First-principles data

Task: estimate the HSE06 result for Cs2RbRhCl6 (Fm-3m).
Answer: calculated band-gap energy 3.54 eV

Q: What does r2SCAN give for PdRh (P-6m2)?
A: The calculated band-gap energy is 0.00 eV.

Q: What does HSE06 give for Nb5Ti (P-6m2)?
A: The calculated band-gap energy is 0.00 eV.

Q: What does HSE06 give for Fe2Co2Al (R-3m)?
A: The calculated band-gap energy is 0.00 eV.

Q: What does HSE06 give for InGa2AsS3 (Cm)?
A: The calculated band-gap energy is 1.54 eV.

Task: estimate the HSE06 result for L12 Zn3Nb (Pm-3m).
Answer: calculated band-gap energy 0.00 eV

Q: What does HSE06 give for stannite-type CZTS (ε_[100] = +3%, uniaxial)?
A: The calculated band-gap energy is 1.08 eV.

Q: What does BLYP give for Mo2GaInO8 (P-3m1)?
A: The calculated band-gap energy is 3.47 eV.

Task: estimate the PBEsol result for ErAl2 (P6/mmm).
Answer: calculated band-gap energy 0.00 eV

Task: estimate the HSE06 result for AuRb4I3 (Cmmm) (external pressure of 4 GPa).
Answer: calculated band-gap energy 3.99 eV

Q: What does TM give for RuSc2Mg3 (P4/mmm)?
A: The calculated band-gap energy is 0.00 eV.

Q: What does PBEsol give for CuAgCa2As2 (P-6m2)?
A: The calculated band-gap energy is 0.00 eV.

Task: estimate the LDA result for Sn3GeO8 (P-4m2) (external pressure of 5 GPa).
Answer: calculated band-gap energy 1.24 eV

Task: estimate the HSE06 result for Mg6TiO8 (Fm-3m) (+1.5% uniaxial strain along [001], other dimensions held).
Answer: calculated band-gap energy 5.52 eV

Task: estimate the LDA+SOC result for cubic zirconium carbide (-3% isotropic strain within the (110) plane).
Answer: calculated band-gap energy 0.00 eV

Task: estimate the HSE06+D3(BJ) result for Sc2OS2 (Cmc21).
Answer: calculated band-gap energy 2.72 eV

Task: estimate the PBEsol result for BeS (P42/mnm).
Answer: calculated band-gap energy 3.11 eV
Experimentally, BeS (F-43m) has a band gap of 5.5 eV.

Task: estimate the PBEsol result for Zr2N2Te (P63/mmc).
Answer: calculated band-gap energy 0.00 eV

Q: What does HSE06 give for ZrRhPdCu (Pmmm)?
A: The calculated band-gap energy is 0.00 eV.

Task: estimate the vdW-DF3-opt1 result for AlPt2Ta (P4/mmm).
Answer: calculated band-gap energy 0.00 eV

Task: estimate the PBEsol+DMFT result for Co2Ni4Pt3 (C2/m).
Answer: calculated band-gap energy 0.00 eV

Q: What does HSE06 give for Ga4Mo2Ti5Hf (C2/m) (+2.4% (001) biaxial strain, out-of-plane dimension fixed)?
A: The calculated band-gap energy is 0.00 eV.

Q: What does rVV10 give for TaLuS4 (C2/c) (+1.5% strain along [001], no Poisson relaxation)?
A: The calculated band-gap energy is 0.58 eV.

Q: What does LDA give for ScAu5Si (P4/mmm)?
A: The calculated band-gap energy is 0.00 eV.